compound & symmetry & system & method & result \\
\hline
CsLiTeBr$_5$Cl & P1, no. 1 & - & HSE06 & calculated band gap 3.4 eV \\
Ag2CdSiSe2Te2 & Fmm2 & - & SevenNet-0 (machine-learned potential) & Hill-averaged shear modulus G$_H$ 9.26 GPa; Young's modulus (Voigt–Reuss–Hill average) 25.88 GPa; Poisson's ratio (Hill) 0.398; longitudinal sound velocity v$_l$ (polycrystalline) 3.171 km s⁻¹; speed of sound (shear waves, polycrystal) 1.305 km s⁻¹; θ$_D$ from the mean sound velocity 142.5 K \\
Rh$_3$NiGa$_2$ & P4/mmm, no. 123 & - & r2SCAN & formation enthalpy -0.5 eV atom⁻¹ \\
Ti$_2$MnFe & Fm$\bar{3}$m, no. 225 & neutral Fe$_{\mathrm{Mn}}$, 32-atom supercell, elemental reference states & PBEsol & formation enthalpy -0.4 eV \\